oxidative addition Pt(CH₃)₂(g) + H₂S(g) → PtH(CH₃)₂(SH)(g) by ωB97X-D3(BJ) (remark: a species has a lower, rearranged form; the path may end in a higher isomer of the product) → separation in the product of the sulfur and hydrogen atoms whose bond was cleaved 3.66 Å, Mayer bond order of the broken S-H bond in the product 0.08, r_Pt–S (new bond, product geometry) 2.31 Å, Pt-S Mayer BO (bond formed, product) 0.93, r_Pt–H (new bond, product geometry) 1.54 Å, Pt-H Mayer BO (bond formed, product) 0.82